First-principles data

r²SCAN gives Al<sub>2</sub>CuHf (space group #123) a resistivity times mean free path, ρλ (in the basal plane) of 15.68 10⁻¹⁶ Ω m² and a resistivity times mean free path, ρλ (along c) of 11.22 10⁻¹⁶ Ω m². r²SCAN predicts that Rh<sub>2</sub>VMg (space group #123) has a resistivity times mean free path, ρλ (in the basal plane) of 8.840 10⁻¹⁶ Ω m² and a resistivity times mean free path, ρλ (along c) of 6.408 10⁻¹⁶ Ω m².